Zn20Al19Sb3As20S18 [Cm] / r2SCANh / enthalpy of formation: -0.7 eV atom⁻¹
FeSi-type OsSi [P2_13] / r2SCANh / enthalpy of formation: -0.5 eV atom⁻¹; vs measured: formation enthalpy = -65.2 kJ/mol (298 K)
BaPtZn [P6_3/mmc] / DFT-r2SCAN / enthalpy of formation: -0.7 eV atom⁻¹
SrHg3Ti4O12 [Im-3] / DFT-r2SCAN / enthalpy of formation: -2.4 eV atom⁻¹